{"compound": "Cs4ZnCdSb2H2", "space_group": "Pm", "method": "PBEsol", "polycrystalline shear modulus in the Voigt-Reuss-Hill approximation [GPa]": 6.92, "Hill-averaged Young's modulus [GPa]": 17.90, "maximum zone-centre vibrational frequency of the computational cell [cm⁻¹]": 1286, "Cs2CdSbH–Cs2ZnSbH mixing energy (P21/m endmembers as reference) [meV/atom]": 4.203, "νH": 0.293, "polycrystalline longitudinal sound velocity [km s⁻¹]": 2.304}